First-principles data

| crystal | space group | case | theory | remark | result | observed |
|---|---|---|---|---|---|---|
| HoCuS2 | No. 62 | (100)-oriented surface, 6.7 Å thin film | DFT-PBEsol | not the ground state | mean distance to the nearest neighbour 2.353 Å; distance between the film's outermost nuclei 5.385 Å; shortest distance between two atoms 2.262 Å | - |
| Zn2Si2PSb2As | No. 5 | - | DFT-r2SCAN | - | hole mass (harmonic mean over directions) 0.171 m_e | - |
| NiGeP3 | No. 9 | (010)-oriented surface, 10.6 Å thin film | DFT-HSE06 | - | calculated band gap 0.00 eV | - |
| AgZnAsO4 | No. 82 | (100)-oriented surface, 7.5 Å thin film | DFT-HSE06 | - | ionization energy 7.51 eV | - |
| RbK3Cu2As2 | No. 6 | neutral V_Rb defect, 32 atoms/cell | RS-DDH | doubtful | net spin moment of the cell 1 μB | - |
| Li7AuN2 | No. 65 | neutral V_N defect, 40 atoms/cell | PBEsol+SOC | - | calculated gap between filled and empty levels 0.000 eV | - |
| AlB2-type tantalum diboride | No. 191 | Al_Ta defect, 12.5% Al-doped | vdW-DF2 | - | density of states within about 0.4 eV of the Fermi level 0.344 states/eV per atom | - |
| Cs2KRbAs6 | No. 42 | - | DFT-HSE06 | - | hole mass (harmonic mean over directions) 0.534 m_e | - |
| TaRuCu2 | No. 139 | Ni_Ru defect, on 1 of 9 sublattice sites | DFT-r2SCAN | - | density of states within about 0.4 eV of the Fermi level 0.364 states/eV per atom | - |
| Ag2Zn2Sn | No. 127 | - | DFT-r2SCAN | - | formation energy 0.10 eV/atom | - |
| Si6CGe5 | Pm | neutral Si vacancy (site 2 of 6), 24-atom cell, from the pure elements | DFT-r2SCAN | - | formation energy 2.51 eV | - |
| VOF | P41212 | neutral F vacancy, 24-atom cell | DFT-r2SCAN | - | mean outward shift of the defect site's first shell of neighbours 0.005 Å; largest shift of a host atom 0.099 Å | - |
| La3Rh2PtSn3 | No. 157 | neutral Sn_Rh defect, vs. pure elements, 27 atoms/cell | DFT-PBEsol | - | formation energy 0.84 eV | - |
| burnt lime | No. 194 | (11-20)-oriented surface, 9.9 Å thin film | HISS | - | electron affinity 0.99 eV | CaO (Fm-3m): electron affinity = 0.8 eV (approximate) |
| Sc3GaO | No. 194 | neutral V_O defect, vs. pure elements, 30 atoms/cell | DFT-PBEsol | - | formation energy 6.26 eV | - |
| ZrGeSSe3 | No. 36 | Sc_Zr defect, on 1 of 6 sublattice sites | MACE-MPA-0+D3(BJ) (machine-learned potential) | - | substitution energy 0.06 eV | - |
| MnSeF | No. 156 | - | TM | - | net magnetic moment 1.33 μB/atom | - |
| Ag2SiS3 | No. 36 | - | DFT (LDA) | - | mean electron effective mass 0.20 m_e | - |
| HfMnIr2 | No. 225 | (110)-oriented surface, 4.4 Å thin film | DFT-HSE06 | - | density of states within about 0.2 eV of the Fermi level 0.373 states/eV per atom; spin polarisation near the Fermi level 28.83 %; largest spin moment on one atom 4.421 μB | - |
| Fe3Ge2 | No. 166 | - | PBEsol+DMFT | - | largest lasting moment of a d shell in the paramagnet 1.145 μB; largest instantaneous moment of a d shell 2.012 μB; mass enhancement of the quasiparticles 2.752 | - |
| tricesium arsenide | No. 185 | neutral V_Cs defect (next to 4 As and 8 Cs), 24-atom cell, Cs-rich growth conditions | r2SCAN+rVV10 | - | formation energy 1.01 eV | - |
| Ti2Ir3Pt3 | No. 47 | neutral Ir_Pt defect (next to 6 Ir, 2 Pt and 4 Ti), vs. pure elements, 32 atoms/cell | r2SCAN+SOC | doubtful: it includes the strain energy of another functional's geometry | formation energy 0.01 eV | - |
| TaPt2SSe5 | No. 8 | neutral V_Ta defect, 36 atoms/cell | r2SCAN+rVV10 | - | density of states within about 0.4 eV of the Fermi level 0.194 states/eV per atom | - |
| Sr2Au3Ag | No. 8 | - | DFT-r2SCAN | - | formation energy -0.69 eV/atom | - |
| HgZnSSe | P2221 | (110) surface, 4.1 Å film | AM05 | - | calculated smallest direct gap 2.209 eV | - |
| YScZnIn | No. 216 | (110)-oriented surface, 5.0 Å thin film | DFT-r2SCAN | - | work function 3.49 eV | - |
| Ca2CdSi | Fm-3m | - | DFT-r2SCAN | - | lattice constant a 7.368 Å; density 3.664 g/cm³; mean distance to the nearest neighbour 3.191 Å; mean distance from Cd to its 8 nearest neighbours 3.191 Å | - |
| EuSeS | No. 8 | - | PBEsol+SOC | - | net magnetic moment 1.99 μB/atom | - |
| Hf6GeAs2 | No. 157 | neutral V_As defect, vs. pure elements, 27 atoms/cell | DFT-HSE06 | doubtful: it includes the strain energy of another functional's geometry | formation energy 4.52 eV | - |
| Sc3IrGa2Al3 | P-62m | (10-10) surface, 5.7 Å film | DFT-HSE06 | doubtful: it includes the strain energy of another functional's geometry | surface energy 1.79 J/m2 | - |
| CrFe2PtPd2 | No. 12 | - | DFT-r2SCAN | - | net magnetic moment 1.70 μB/atom | - |
| IrZnGa4 | I4/mcm | neutral Zn vacancy, 24-atom cell | r2SCAN+SOC | - | density of states within about 0.4 eV of the Fermi level 0.392 states/eV per atom | - |